Computed values

Ag3Ca2In2 (C2/m) | PET-OMAD-S (machine-learned potential) | formation energy: -0.32 eV/atom
Au2BaSbSn (I-4m2) | MGGAC | density of states within about 0.2 eV of the Fermi level: 0.339 states/eV per atom
In2Zr (I41/amd), (001) surface plane, 20.3 Å thick layer | LDA | density of states within about 0.2 eV of the Fermi level: 0.415 states/eV per atom
MgPd8 (I4/mmm), (100) surface plane, 8.2 Å thick layer | LDA | work function: 5.07 eV